Calculated properties

RPBE//rev-vdW-DF2 predicts that the reaction MoH2Cp2* + O* → MoH2(cyclo[CCHCHCHCH])(Cp)* + OH* on Mo(110) (remark: a lower minimum lies just before the saddle) has an activation barrier from the separately adsorbed reactants of 0.11 eV.